Compound  Symmetry  Case  Method  Density of electronic states g(E) within roughly 0.4 eV on either side of the Fermi level [states/eV per atom]
BiIn  P4/nmm  P<sub>Bi</sub>, x_P = 25%  vdW-DF-cx  0.388
AuLa<sub>2</sub>Si<sub>2</sub>Zn  P-6m2  -  DFT (r2SCAN)  0.614